DFT results

Crystal; Space group; Case; Theory; Shortest distance between the two Sb atoms [Å]
In₂Ga₆Te₂SbSe₅; Pm; short dopant–dopant distance; PBE+D3(BJ); 3.917